Calculations on a sheet of GaSBr (+1% biaxial strain in its plane) with PET-MAD-S 1.6 (machine-learned potential) yield a strain-induced change in total energy of 1.684 meV atom⁻¹ and a mean in-plane 2D stress (positive = tensile) of 0.906 N/m.
With GGA-PBEsol, we obtain for Ni4SiGe3 in Pm (+1% uniaxial strain along [010]) a DOS within ~0.2 eV of EF of 0.271 states/eV per atom, a strain-induced change in total energy of 0.563 meV atom⁻¹ and a σ_uniaxial (tensile > 0) of 1.131 GPa.
Calculations on HfWS4 in Cmmm, No. 65 with PET-OMAD-S (machine-learned potential) yield a mean atomic volume of 20 Å³ per atom.
With MACE-MPA-0 (machine-learned potential), we obtain for MnCrO4 in P2_1/m, No. 11 (-0.8% [001] uniaxial strain) a strain-induced change in total energy of 0.311 meV atom⁻¹ and a σ_uniaxial (tensile > 0) of -1.168 GPa.
With GGA-PBE, we obtain for Al3PN2 in Cmc2_1, No. 36 (-4.5% [001] uniaxial strain) a unit-cell parameter a of 10.33 Å, a unit-cell parameter b of 5.851 Å, a c of 5.131 Å, a crystal density of 2.998 g/cm³, an average nearest-neighbor distance of 1.979 Å and a minimum first-shell distance around N of 1.893 Å.
With r²SCAN, we obtain for ordered AlAs0.5Sb0.5 in P3m1, No. 156 (biaxially strained by -2% in the (0001) plane) (remark: without LO-TO splitting) an ω_max(Γ) of 384 cm-1.
Calculations on SnSi5C6 in P3m1, No. 156 with GGA-PBE yield a wavenumber of the lowest-lying optical phonon at the Brillouin zone centre (negative if imaginary) of 93.68 cm-1, a relative permittivity εr (electronic contribution, averaged over directions) of 7.582, a directionally averaged long-wavelength refractive index of 2.754 and a ne − no of 0.086.
With r²SCAN, we obtain for ordered Sn0.5Si0.5O2 in Pc, No. 7 (biaxially strained by +1% in the (001) plane) a calculated minimum direct band gap of 3.241 eV.
In experiments on unstrained TiN (cubic, Fm-3m), the shear modulus is 192 GPa. In experiments on unstrained TiN (rock-salt, Fm-3m), the Young's modulus is 466 GPa. Calculations on titanium nitride in Fm-3m, No. 225 (fixed ZrN cell) with WC yield a DOS within ~0.2 eV of EF of 0.577 states/eV per atom, an average electron speed at the Fermi level of 5.535 10⁵ m/s, a polycrystalline shear modulus in the Voigt-Reuss-Hill approximation of 87.07 GPa, a Hill-averaged Young's modulus of 196.6 GPa, an elastic stiffness coefficient c11 of 153.0 GPa and an elastic stiffness coefficient c12 of 55.89 GPa.
Calculations on alpha-lithium nitride (biaxially strained by +1% in the (0001) plane) with r²SCAN yield a hole conductivity effective mass (directional harmonic mean) of 1.419 m_0, a strain-induced change in total energy of 0.589 meV atom⁻¹ and a mean biaxial stress (tension positive) of 1.735 GPa.
Calculations on AgOsS3 in R3c, No. 161 ((0001) plane strained biaxially by +2%, remaining dimensions unchanged) with SevenNet-l3i5 (machine-learned potential) (remark: doubtful: it relaxed to a cell whose proportions differ from the given one's by over 8%) yield a mean biaxial stress (tension positive) of 0.574 GPa.
Calculations on TaScCa2O6 in Pmm2, No. 25 with GGA-PBEsol (remark: doubtful: it includes the strain energy of another functional's geometry) yield a formation energy per atom of -3.2 eV atom⁻¹.
Calculations on Nb3W in P4/mmm, No. 123 (fixed WMo3 cell) with PET-OMat-S (machine-learned potential) yield a polycrystalline shear modulus in the Voigt-Reuss-Hill approximation of 48.56 GPa, a Hill-averaged Young's modulus of 138.5 GPa, an elastic stiffness coefficient c11 of 374.0 GPa, an elastic stiffness coefficient c12 of 301.9 GPa, an elastic stiffness coefficient c13 of 261.1 GPa and an elastic stiffness coefficient c33 of 413.6 GPa.
With PET-OMat-S (machine-learned potential), we obtain for In3Ga2PAs4 in R3m an elastic stiffness coefficient c44 of 25.88 GPa, a ν (Hill average) of 0.268, a Vickers hardness HV from an empirical formula of 4.414 GPa, a longitudinal sound speed in the polycrystalline material of 4.264 km/s, a polycrystalline shear wave velocity of 2.402 km/s and a θD from the mean sound velocity of 266.2 K.
With HSE, we obtain for ordered ZnS0.5Se0.5 in P3m1, No. 156 a calculated minimum direct band gap of 2.535 eV.
With GGA-PBEsol, we obtain for ordered Cd0.25Mg0.5Zn0.25S0.75Se0.25 in Cm, No. 8 an average electron effective mass of 0.19 m_0.